Simulation summary

Ni substituting for one Ta atom at a depth of 4.0 Å in Al-terminated Al3Ta(110) was studied in rev-vdW-DF2, where its perpendicular height of nickel measured from the outermost atoms of the clean surface equals -3.57 angstrom, its Ni displacement from the ideal lattice site equals 0.41 angstrom, its distance from the nickel atom to its nearest aluminum neighbor equals 2.57 angstrom, its net Bader charge of Ni equals -1.15 e and its maximum host-atom displacement Δr_max equals 0.12 angstrom.
Within rev-vdW-DF2, Ni in place of one Si atom 3.5 Å below the Ni-terminated δ-Ni2Si(100) surface (axes b < a < c) is found to have a perpendicular height of nickel measured from the outermost atoms of the clean surface of -3.80 angstrom, a Ni displacement from the ideal lattice site of 0.29 angstrom, a distance between Ni and its nearest Ni neighbour of 2.36 angstrom, a distance from the nickel atom to its nearest silicon neighbor of 2.82 angstrom, a net Bader charge of Ni of -0.05 e and a maximum host-atom displacement Δr_max of 0.27 angstrom.